LaIn2Ga4 (Cmm2); PET-OMat-S (machine-learned potential) (remark: doubtful: the cell and its end members may not have kept one structure); energy relative to the composition-weighted average of LaIn6 and LaGa6 in their P4/nbm forms 38.06 meV atom⁻¹